Computed values

La in place of Hf paired with a vacancy of O at the 180° domain wall on (100) in polar orthorhombic (Pca21) HfO2, with the tetragonal pattern kept and the polar layers in register, charge +1, defect at (0, 0, 0) and (0.25, -0.25, 0.25) of the non-polar parent's cell, 3-fold O site, one defect per 51 Å² of wall / r2SCAN+rVV10 (remark: the defect changes its form as the wall passes) / shortest bond of La (in its preferred domain): 2.18 Å / Bader charge of La (in its preferred domain): 2.11 e